Calculated properties

Ti3Ir2NiAl3 (P-62m, no. 189), aluminum-site silicon (Si(Al)), 1/9 substitution
functional: HSE06
DOS within ~0.4 eV of EF: 0.178 states/eV per atom

CoAl11 (P-3m1, no. 164)
functional: PBEsol
DOS within ~0.4 eV of EF: 0.480 states/eV per atom
electron spin polarization in an energy window around EF: -8.38 %
maximum spin magnetic moment on a single atom: 0.580 Bohr magnetons

Sr2CuNi3Sb4 (P-4m2, no. 115)
functional: HSE06
DOS within ~0.4 eV of EF: 0.389 states/eV per atom

Zr2TiRuN4 (P21/m, no. 11), neutral missing zirconium atom (v(Zr)) (site 2 of 2), 32 atoms per supercell
functional: HSEsol
DOS within ~0.4 eV of EF: 0.154 states/eV per atom

La2Ir4ZnGe3 (P-4m2, no. 115)
functional: HISS
DOS within ~0.4 eV of EF: 0.428 states/eV per atom

Nb2GaN (P63/mmc, no. 194), neutral niobium on the gallium site (Nb(Ga)), 32 atoms per supercell
functional: PBEsol
DOS within ~0.4 eV of EF: 0.514 states/eV per atom

Heusler HfCu2Al (Fm-3m, no. 225), neutral missing aluminum atom (v(Al)), 32 atoms per supercell
functional: r2SCAN+SOC
DOS within ~0.4 eV of EF: 0.302 states/eV per atom

Ca2Cu3NiAs4 (P-4m2, no. 115), copper-site gold (Au(Cu)) (4-fold site), 1/12 substitution
functional: HSE03
DOS within ~0.4 eV of EF: 0.335 states/eV per atom

ordered Zr3In0.5Al0.5 (Pm-3, no. 200), neutral aluminum on the indium site (Al(In)), 32 atoms per supercell
functional: r²SCAN
DOS within ~0.4 eV of EF: 1.078 states/eV per atom

PdCu6 (R-3m, no. 166), copper-site zinc (Zn(Cu)) (site 3 of 3), 1/24 substitution
functional: r2SCAN+SOC
DOS within ~0.4 eV of EF: 0.289 states/eV per atom

Zr3Ti3NiSb2 (P31m, no. 157)
functional: HSEsol
DOS within ~0.4 eV of EF: 0.634 states/eV per atom

La5Sn3Cl (P63/mcm), C substituting for Cl, 1 in 4
functional: HSE06
DOS within ~0.4 eV of EF: 0.518 states/eV per atom